Q: What does r2SCAN+U+rVV10 give for NaMnF$_{4}$ (space group C2/c)?
A: The total magnetic moment per atom is 0.00 μB per atom.